1. Zr2Ti3C5 (space group R-3m), neutral Zr vacancy defect (Vac_Zr), 40-atom cell: HSE03 N(E) within ~0.4 eV of EF 0.231 states/eV per atom
2. Co2Al2Si (space group P-3m1), Pb at the Al position (Pb_Al), 1 in 12: optB86b-vdW (remark: doubtful: it includes the strain energy of another functional's geometry) substitution energy 2.11 eV